Crystal  Case  Method  Remark  Reaction enthalpy at 298 K [eV]
the reaction 5/3 AlH3(N(CH3)3)(g) + MoCl5(g) → Mo(s) + 5/3 AlCl3(g) + 5/3 N(CH3)3(g) + 5/2 H2(g)  -  ωB97M-V with measured sublimation enthalpies  this method missed its lab check  -6.10
reaction Ru(cymene)(chd)(g) + 5/2 CH3OH(g) → Ru(s) + 8 C2H4(g) + 5/2 CO(g)  chd: 1,3-cyclohexadiene, cymene: p-cymene  CCSD(T) with measured sublimation enthalpies  -  5.35